Simulation summary

DFT-LDA run on CuLi2O2 [Imm2, #44] (remark: doubtful) finished: mean density of states in a window of roughly ±0.4 eV centred on EF = 0.486 states/eV per atom, highest spin moment of any atom = 0.504 μB; vs lab value: CuLi2O2 (Immm): ordered moment 0.92 μB (for Cu, very low temperature)
GGA-PBE run on MnFe2Co4Ni5 [Pmm2], +1.6% biaxial strain in the (001) plane finished: mean density of states in a window of roughly ±0.4 eV centred on EF = 1.017 states/eV per atom, spin polarization around the Fermi energy = -39.34 %, highest spin moment of any atom = 3.103 μB, elastic strain energy = 3.625 meV per atom, average in-plane stress (tensile positive) = 3.142 GPa